Simulation summary

Within SevenNet-l3i5+D3(BJ) (machine-learned potential), Cd4Mg3S2Se5 (R3m) is found to have a formation energy of -0.88 eV per atom.
In3Ga2As5 (C2) was studied in rev-vdW-DF2 (remark: doubtful: it includes the strain energy of another functional's geometry), where its formation energy equals -0.22 eV per atom.
Within MACE-MPA-0 (machine-learned potential), CaLaRu4Ge4 (calcium lanthanum ruthenium germanide) (P4/mmm) is found to have a formation energy of -0.61 eV per atom.
the Mo-Pt compound MoPt2 (P6/mmm) was studied in TPSS (remark: doubtful: it includes the strain energy of another functional's geometry), where its formation energy equals -0.19 eV per atom.
WSSe (P3m1) (P3m1 site ordering, fraction of unlike pairs = 33%) was studied in RPA@r2SCAN, where its formation energy equals -0.79 eV per atom.
Within DFT (r2SCAN), BeCdHgSe3 (beryllium cadmium mercury selenide) (Cm) is found to have a formation energy of -0.60 eV per atom.
CsBH2F2 (P-4m2) (Pmm2 site ordering, fraction of unlike pairs = 0%) was studied in DFT (r2SCAN), where its formation energy equals -1.85 eV per atom.
MgAg2GeTe4 (I-42m) was studied in PBEsol+D3 (remark: doubtful: it includes the strain energy of another functional's geometry), where its formation energy equals -0.11 eV per atom.
AuCu2Al (P4/mmm) was studied in AM05 (remark: doubtful: it includes the strain energy of another functional's geometry), where its formation energy equals -0.23 eV per atom.
ZrTaS2Te2 (P3m1) was studied in rev-vdW-DF2, where its formation energy equals -0.98 eV per atom.
Within DFT (r2SCAN), the Rh-Ag compound RhAg7 (Fm-3m) is found to have a formation energy of 0.08 eV per atom.
Within DFT (LDA), SnAl2GeP4 (Fmm2) (remark: doubtful: it includes the strain energy of another functional's geometry) is found to have a formation energy of -0.17 eV per atom.
Within DFT (r2SCAN), HgZn5Se4Te2 (P31m) is found to have a formation energy of -0.64 eV per atom.
Within r2SCAN+rVV10, Cs2Sc2As2O (I4/mmm) is found to have a formation energy of -1.74 eV per atom.
Within MACE-MPA-0 (machine-learned potential), W2Co4CuNi (P4/nmm) is found to have a formation energy of 0.02 eV per atom.
WNb4 (C2/m) was studied in MACE-MPA-0 (machine-learned potential), where its formation energy equals -0.01 eV per atom.
GeBi2S2Te2 (Pmm2) was studied in DFT (r2SCAN), where its formation energy equals -0.14 eV per atom.
CuZnInSe3 (copper zinc indium selenide) (Cm) was studied in MACE-MPA-0+D3(BJ) (machine-learned potential), where its formation energy equals -0.49 eV per atom.
Fe5Hg (Cmmm) was studied in DFT (r2SCAN) (remark: doubtful: it includes the strain energy of another functional's geometry), where its formation energy equals 0.24 eV per atom.
Al2B6N5P3 (P3m1) was studied in hybrid DFT (HSE06) (remark: doubtful: it includes the strain energy of another functional's geometry), where its formation energy equals -0.57 eV per atom.
MgCdZnSe3 (magnesium cadmium zinc selenide) (Imm2) was studied in DFT (PBEsol), where its formation energy equals -0.80 eV per atom.
Li3CdIr4Rh4Al4 (P-43m) was studied in SevenNet-0 (machine-learned potential), where its formation energy equals -0.61 eV per atom.
Sc3S2 (scandium sulfide) (R-3m) was studied in DFT (PBEsol), where its formation energy equals -1.59 eV per atom.
Within DFT (PBEsol), LaInSe2 (lanthanum indium selenide) (Pm) is found to have a formation energy of -1.39 eV per atom.